Computed values

amorphous SiO2 (densified), one H2O molecule by r²SCAN on r²SCAN+rVV10 geometries (remark: not checked against measurements; the glass is a bond-switching model) => dissolution energy at the most favourable site (referenced to the free gas, negative for binding, 5-cell median) -0.37 eV
amorphous Si42C10O64 cell representing H-free SiOC with 9 at.% C, one N2 molecule by PBE0-D3(BJ) on r²SCAN+rVV10 geometries (remark: not checked against measurements; the glass is a bond-switching model; for the intact gas, which may also react with the glass) => dissolution energy at the most favourable site (referenced to the free gas, negative for binding, 5-cell median) -0.30 eV
borophosphosilicate glass with a 3:2:14 molar ratio of boron to phosphorus to silicon (model composition Si28B6P4O75), one HF molecule by r²SCAN on r²SCAN+rVV10 geometries (remark: not checked against measurements; the glass is a bond-switching model; for the intact gas, which may also react with the glass) => dissolution energy at the most favourable site (referenced to the free gas, negative for binding, 5-cell median) -0.59 eV
hydrogenated amorphous silicon carbide (SiC:H) with 42% H (modelled as Si40C44H60), one CO molecule by rev-vdW-DF2 on r²SCAN+rVV10 geometries (remark: not checked against measurements; the glass is a bond-switching model; for the intact gas, which may also react with the glass) => dissolution energy at the most favourable site (referenced to the free gas, negative for binding, 5-cell median) -0.03 eV
amorphous SiOCN with 11% H (modelled as Si40O40N18C10H14), one CH4 molecule by r²SCAN+rVV10 (remark: not checked against measurements; the glass is a bond-switching model) => dissolution energy at the most favourable site (referenced to the free gas, negative for binding, 5-cell median) -0.37 eV, dissolution energy at the most favorable site including zero-point energy (referenced to the free gas, negative for binding, median across 5 cells) -0.33 eV
porous organosilicate glass (SiCOH) with two methyl groups to three Si (modelled as Si27C18O45H54), one N2 molecule by r²SCAN on r²SCAN+rVV10 geometries (remark: not checked against measurements; the glass is a bond-switching model) => dissolution energy at the most favourable site (referenced to the free gas, negative for binding, 5-cell median) -0.04 eV
SiO2 (amorphous, Si:OH = 6:1, model formula Si36O75H6), one He atom by r²SCAN+rVV10 (remark: not checked against measurements; the glass is a bond-switching model) => dissolution energy at the most favourable site (referenced to the free gas, negative for binding, 5-cell median) -0.04 eV, dissolution energy at the most favorable site including zero-point energy (referenced to the free gas, negative for binding, median across 5 cells) -0.03 eV
FSG (SiOF) with 7 at.% F (modeled as Si36F8O68), one Ar atom by PBE0-D3(BJ) on r²SCAN+rVV10 geometries (remark: not checked against measurements; the glass is a bond-switching model) => dissolution energy at the most favourable site (referenced to the free gas, negative for binding, 5-cell median) -0.23 eV
hydrogenated amorphous silicon nitride (SiN:H) with 20% H (modelled as Si44N62H26), one CO molecule by rev-vdW-DF2 on r²SCAN+rVV10 geometries (remark: not checked against measurements; the glass is a bond-switching model; for the intact gas, which may also react with the glass) => dissolution energy at the most favourable site (referenced to the free gas, negative for binding, 5-cell median) 0.04 eV
hydrogenated amorphous silicon carbonitride (SiCN:H) with 39% H (modelled as Si36N22C28H54), one CO2 molecule by r²SCAN+rVV10 (remark: not checked against measurements; the glass is a bond-switching model; for the intact gas, which may also react with the glass) => dissolution energy at the most favourable site (referenced to the free gas, negative for binding, 5-cell median) -0.43 eV, dissolution energy at the most favorable site including zero-point energy (referenced to the free gas, negative for binding, median across 5 cells) -0.42 eV
hydrogen-containing amorphous carbon (36 at.% H, cell formula C96H54), one H2 molecule by PBE0-D3(BJ) on r²SCAN+rVV10 geometries (remark: not checked against measurements; the glass is a bond-switching model) => dissolution energy at the most favourable site (referenced to the free gas, negative for binding, 5-cell median) -0.14 eV
OSG network (SiCOH) of composition Si32C16O48H32 whose bridging units are 25% CH2, one N2 molecule by r²SCAN on r²SCAN+rVV10 geometries (remark: not checked against measurements; the glass is a bond-switching model) => dissolution energy at the most favourable site (referenced to the free gas, negative for binding, 5-cell median) -0.06 eV